{"formula": "orthorhombic ordered Ge₀.₅Si₀.₅O₂", "sg": "No. 65", "case": "cell parameters taken from SnSiO₄", "xc": "PBEsol", "lowest zone-center optical phonon frequency (negative if imaginary) [cm-1]": 167.7}
{"formula": "C15 HfCr₂", "xc": "revPBE", "lowest zone-center optical phonon frequency (negative if imaginary) [cm-1]": 159.8}
{"formula": "rhombohedral ScGaAl₂O₆", "sg": "No. 146", "case": "ε_biax = +4.5% in the (0001) plane", "xc": "CHGNet 0.3.0 (machine-learned potential)", "lowest zone-center optical phonon frequency (negative if imaginary) [cm-1]": 177.0}
{"formula": "trigonal Ga₂AlPAs₂", "sg": "No. 156", "case": "ε_biax = +0.5% in the (0001) plane", "xc": "PBE", "lowest zone-center optical phonon frequency (negative if imaginary) [cm-1]": 60.31}
{"formula": "hexagonal WS₂", "sg": "No. 194", "case": "(0001) in-plane biaxial strain of +4.5%, no out-of-plane cell relaxation", "experimental value": "unstrained WS2 (3R, R3m): electronic permittivity = 6.8 (along c, from reflectance at 0.83 um, at liquid-nitrogen temperature)", "xc": "PBE+D3(BJ)", "lowest zone-center optical phonon frequency (negative if imaginary) [cm-1]": 22.36, "mean clamped-ion dielectric constant": 12.11}
{"formula": "cubic MgNiCr₄O₈", "sg": "No. 216", "xc": "rigid-ion Morse (force field)", "lowest zone-center optical phonon frequency (negative if imaginary) [cm-1]": 161.2}
{"formula": "trigonal TaNbCN", "sg": "No. 156", "xc": "PBEsol", "lowest zone-center optical phonon frequency (negative if imaginary) [cm-1]": 157.2}
{"formula": "orthorhombic Mo₃Co", "sg": "No. 65", "xc": "EAM (force field)", "remark": "doubtful: it relaxed to a cell whose proportions differ from the given one's by over 8%", "lowest zone-center optical phonon frequency (negative if imaginary) [cm-1]": 71.26}
{"formula": "cassiterite (SnO₂)", "case": "ε_biax = +2.4% in the (110) plane", "xc": "PBE", "lowest zone-center optical phonon frequency (negative if imaginary) [cm-1]": 122.5}
{"formula": "Ge5Si9", "sg": "Cm", "xc": "GFN1-xTB (tight binding)", "lowest zone-center optical phonon frequency (negative if imaginary) [cm-1]": 69.81}
{"formula": "rhombohedral Li₉P₂N", "sg": "No. 166", "case": "ε_biax = +1.5% in the (101̄0) plane", "xc": "PBEsol", "lowest zone-center optical phonon frequency (negative if imaginary) [cm-1]": -74.34, "mean clamped-ion dielectric constant": 5.721, "long-wavelength index of refraction (isotropic average)": 2.392}
{"formula": "HfO2", "sg": "P42/nmc", "case": "-1.5% uniaxial strain along [001]", "experimental value": "unstrained HfO2 (phase not stated): electronic permittivity = 4 (from refractive index squared)", "xc": "PBEsol", "lowest zone-center optical phonon frequency (negative if imaginary) [cm-1]": 105.9, "mean clamped-ion dielectric constant": 5.165}